Calculated properties

Task: estimate the r2SCAN result for Fe4YSi2 [Pnnm, no. 58].
Answer: density 6.14 g/cm3, ΔE vs. competing phases 22 meV atom⁻¹, cohesive energy 4.98 eV atom⁻¹ and D(E_F) 0.42 per eV per atom

Task: estimate the r2SCAN result for Cs2Cd5S6 [Pm].
Answer: net spin moment 0.0 μ_B/atom

Q: What does HSE06 give for Nb2KO3N [Pmm2, no. 25]?
A: The theoretical bandgap energy is 0.8 eV.

Q: What does r²SCAN+rVV10 give for CoAgCs2Br6 [I4/mmm, no. 139]?
A: The average volume per atom is 30 Å³ per atom.

Q: What does PBE+D3 give for NH4P [P-1, no. 2]?
A: The density is 1.29 g/cm3.

Task: estimate the r²SCAN+rVV10 result for BiAuS2 [P21/m].
Answer: density 6.91 g/cm3, ΔE vs. competing phases 85 meV atom⁻¹ and cohesive energy 3.35 eV atom⁻¹

Q: What does PBEsol+DMFT at 600 K, paramagnetic give for FeSr2O3Br [P4/nmm, no. 129]?
A: The largest equal-time local moment along one axis in DMFT is 4.68 μB, the largest long-lived local moment of the paramagnet along a single axis from dynamical mean-field theory is 4.6 μB and the DMFT band gap in the paramagnetic phase is 3.1 eV.

Task: estimate the r2SCAN result for CuSrN [Cmcm, no. 63].
Answer: enthalpy of formation -0.5 eV atom⁻¹

Q: What does r2SCAN give for Si3B4O12 [Cmc21, no. 36]?
A: The enthalpy of formation is -2.7 eV atom⁻¹.

Task: estimate the r²SCAN+rVV10 result for ZnTaCN [P63mc, no. 186].
Answer: net spin moment 0.0 μ_B/atom

Q: What does r²SCAN+rVV10 give for SnCs2TeS2 [C2/m, no. 12]?
A: The net spin moment is 0.0 μ_B/atom.

Task: estimate the HSE06 result for NaKTe5 [Cmcm, no. 63].
Answer: theoretical bandgap energy 0.4 eV